{"compound": "MgO", "space_group": "Fm-3m", "system": "N on O's site next to N on O's site, charge +1, spin 1/2, about D2h symmetry, nucleus: Mg with 5 O at 2.07 to 2.12 Å and 1 N at 2.25 Å, 2.25 Å from the atom with the most spin, mean of 4 alike", "method": "PBEsol on HSE06 geometries", "remark": "this charge is never the stable one", "²⁵Mg quadrupolar coupling constant CQ [MHz]": 3.31, "net spin within the atom's Voronoi cell [electrons]": 0.029}